- HfCuAl2 (space group Cmcm): DFT-r2SCAN plasma frequency 3.44 eV, rms Fermi velocity 3.39 ×10⁵ m/s, resistivity times mean free path 15.8 ×10⁻¹⁶ Ω m², lowest plasma frequency 3.16 eV, highest plasma frequency 3.60 eV, resistivity times mean free path along best axis 13.3 ×10⁻¹⁶ Ω m²